Formula	Symmetry	measured	Theory	Remark	Result
Ga3Ni4Ge	#146	-	r²SCAN	-	computed band-gap energy 0.00 eV
Pm-3m NdHg(100) on Cmc21 SrBi2Ta2O9(100)	-	-	r²SCAN+rVV10 with HSE06 band edges	this method failed a lab check: a barrier's change between two metals on one substrate; 4f levels left out	n-type Schottky barrier 0.657 eV; p-type Schottky barrier 3.08 eV
LaScO3/LaYO3 heterojunction grown on PbZrO3(001)	-	-	a dielectric-dependent hybrid+SOC	this method failed a lab check: barrier for electrons	Ec(LaYO3) - Ec(LaScO3) 0.681 eV
MoTe2/PtTeS vdW heterojunction	-	-	r²SCAN+rVV10	unreliable, as it has next to no gap	binding energy per unit area 17.3 meV/Å^2; interlayer spacing 3.46 angstrom; interface dipole (ID) -0.495 eV
4H-SiC with a Nd0.6Sc0.4O1.5 overlayer	-	-	r²SCAN	a learned potential made the glass	volumetric mass density of the gate dielectric 5.56 g/cc; insulator's high-frequency relative permittivity ε∞ 4.06
AlInAs2(112) [zincblende (110)] deposited on BaSrTi2O6(100) [perovskite (110)]	-	-	r²SCAN+rVV10 with HSE06 band edges	-	Ev(AlInAs2) - Ev(BaSrTi2O6) 3.11 eV; Ec(AlInAs2) - Ec(BaSrTi2O6) 1.20 eV
W on Si(001)	-	W on Si: Schottky barrier for electrons 0.65 eV (300 K, chemically prepared surface, C-V), Schottky barrier for holes 0.45 eV (p-type)	r²SCAN with HSE06 band edges	-	n-type Schottky barrier 0.441 eV; p-type Schottky barrier 0.678 eV
copper containing dissolved strontium at 600 kelvin	-	-	r²SCAN	-	ΔG_seg (bulk → GB) -1.96 eV; E_seg,min -2.33 eV; solute misfit volume 20.6 Å³
Y in contact with SiGe(110)	-	-	r²SCAN	-	specific interfacial energy -2.41 J m-2
Ge/In0.0625Al0.9375As0.875P0.125 heterojunction grown on GaAs(110)	-	-	HSE06+SOC	-	Ev(Ge) - Ev(In0.0625Al0.9375As0.875P0.125) 1.24 eV; computed energy gap of Ge 0.711 eV; computed energy gap of In0.0625Al0.9375As0.875P0.125 1.95 eV
Fm-3m Pd(110) on Pnma BaH2(100)	-	-	r²SCAN+rVV10	this method failed a lab check: work of separation	interface separation energy 2.51 J m-2
film of Tl(10-11) on Ta(110), fit 2	-	-	r²SCAN+rVV10	-	interface separation energy 2.15 J m-2; shortest nearest-neighbor distance across the interface 3.00 angstrom; CPD -1.35 eV